Computed values

formula	system	functional	d(Si–C) at the TS (bond formed) [Å]	d(H–Si) at the TS (bond formed) [Å]	R(Si-H) in the transition-state geometry, bond broken [Å]	νi(TS), lower bound [cm^-1]
clean Si(001)-2×1	reaction Si2H6(g) → Si2H5* + H* (dissociative adsorption; Si2H5 goes to the C atom and H to the Si atom) at the two atoms of one dimer (bare Si and bare C), 2.36 nm² cell	r2SCAN+rVV10	2.69	1.68	1.62	129